DFT results

According to r2SCAN, KZr2SbSe6 (space group P-31m) has a ΔH_f of -1.3 eV per atom. At the HSE06 level, ZrF2 (space group #194) shows a theoretical direct band gap of 2.95 eV. According to r2SCAN, the (01-11) La2BaGeTe2 surface (space group #164) has a surface energy of 0.6 J m⁻². At the r2SCAN level, GaAsHI (space group P3m1) shows a theoretical Kane parameter E_p for the transition across the lowest direct bandgap of 2.10 eV. According to r²SCAN+rVV10, the (100) CTe2 surface (space group #64) has a surface energy of 0.1 J m⁻². According to r2SCAN, Nb2O3 (space group #15) has a ΔH_f of -2.5 eV per atom. At the HSE06 level, MgKHF2 (space group #123) shows a theoretical band-gap energy of 7.3 eV. At the r²SCANh level, Ag2BaSiO4 (space group #23) shows a theoretical band-gap energy of 1.9 eV.